monoclinic HfO2 (space group P21/c), Hg on Hf's site, charge -3, spin 1/2, about C1 symmetry, nucleus: Hg with 6 O at 2.28 to 2.59 Å, part of the defect and with the most spin by DD-PBE0 on HSE06 geometries (remark: this charge is never the stable one; the isotropic part lacks core polarization) => ¹⁹⁹Hg isotropic hyperfine parameter a 31513 MHz, anisotropic ¹⁹⁹Hg hyperfine constant b (A∥ = a + 2b) 13.1 MHz